compound  symmetry  theory  remark  enthalpy of formation [eV atom⁻¹]
Ti4Co7Ge6  Im-3m  DFT-LDA  -  -0.63
RuRh3  P63/mmc  GGA-PBEsol  doubtful: it includes the strain energy of another functional's geometry  0.05